- Pb5SSe4 [C2/m, monoclinic], +1% biaxial strain in the (001) plane: PET-MAD-S 1.6 (machine-learned potential) energy relative to the unstrained cell 1.473 meV/atom, mean in-plane stress, positive in tension 0.804 GPa
- Mo8Cr [I4/mmm], +2% biaxial strain in the (001) plane: PET-OMAD-S (machine-learned potential) energy relative to the unstrained cell 16.25 meV/atom, mean in-plane stress, positive in tension 8.588 GPa
- CaSiP2O8 [C2/c, monoclinic], -3.6% uniaxial strain along [001]: PET-OMat-S (machine-learned potential) energy relative to the unstrained cell 6.425 meV/atom, uniaxial stress, positive in tension -4.958 GPa
- LuF3 [Pm-3m, cubic], +2.4% uniaxial strain along [001], other dimensions held: MACE-MPA-0 (machine-learned potential) energy relative to the unstrained cell 6.528 meV/atom, uniaxial stress, positive in tension 4.389 GPa
- Ti2CuAl3 [P63/mmc, hexagonal], +2.4% shear strain between [11-20] and [0001]: DFT-r2SCAN (remark: doubtful) energy relative to the unstrained cell 2.406 meV/atom, shear stress 2.122 GPa
- ZrTaMo4 [Cmmm, orthorhombic], +1.2% shear strain between [010] and [001]: CHGNet 0.3.0 (machine-learned potential) energy relative to the unstrained cell 0.095 meV/atom, shear stress 0.120 GPa
- Sr4Ni3PdIn4 [Pm, monoclinic], +1% biaxial strain in the (010) plane: SevenNet-l3i5 (machine-learned potential) energy relative to the unstrained cell 0.615 meV/atom, mean in-plane stress, positive in tension 0.404 GPa
- Ti2TaNbCo12 [P4/mmm, tetragonal], -1.6% uniaxial strain along [100]: SevenNet-0 (machine-learned potential) energy relative to the unstrained cell 0.762 meV/atom, uniaxial stress, positive in tension -1.243 GPa
- YIn5AlN7 [R3m, rhombohedral], +2% biaxial strain in the (0001) plane, other dimensions held: DFT-PBEsol energy relative to the unstrained cell 12.83 meV/atom, mean in-plane stress, positive in tension 8.254 GPa
- Sn7S2Se2Te3 [R-3m, rhombohedral], -2.4% biaxial strain in the (0001) plane: DFT-PBEsol energy relative to the unstrained cell 6.922 meV/atom, mean in-plane stress, positive in tension -1.653 GPa
- Ti2MnIr2PdAl2 [P-4m2, tetragonal], +1.6% biaxial strain in the (001) plane: DFT-PBEsol (remark: doubtful) energy relative to the unstrained cell 4.622 meV/atom
- Mg3Sn3Se2Te4 [C2/m, monoclinic], +3% uniaxial strain along [001], other dimensions held: SOGGA11 energy relative to the unstrained cell 5.772 meV/atom, uniaxial stress, positive in tension 2.397 GPa